We ran DFT-LDA on a (11-20)-oriented ScSe₂Y surface [R3m, rhombohedral] (thickness t = 3.8 Å) and found that its E_vac − EF is 3.92 eV.
When a (10-10)-oriented Al₂MoTi₃ surface [P-3m1, trigonal] (thickness t = 7.7 Å) is calculated with r²SCAN+rVV10+SOC, the E_vac − EF is 4.03 eV.